Computed values

We ran rev-vdW-DF2 on an adlayer of CH3 on Al/Cu-terminated η2-CuAl(001) (axes b < c < a) (1.23 nm² cell) (remark: not checked against measurements; the surface itself rearranges; at best metastable in rev-vdW-DF2; may be far too high, as forms that rebuild the surface were set aside) and found that its mean adsorption energy per adsorbate (negative if bound) (10.6 per nm²) is -1.78 eV.

When an adlayer of cod on Rh(100) (1.16 nm² cell, cod: 1,5-cyclooctadiene) is calculated with optB88-vdW//rev-vdW-DF2 (remark: not checked against measurements), the mean adsorption energy per adsorbate (negative if bound) (0.9 per nm²) is -2.28 eV, the mean adsorption energy per adsorbate (negative if bound) (1.7 per nm²) is -2.27 eV and the mean adsorption energy per adsorbate (negative if bound) (3.4 per nm²) is -1.92 eV.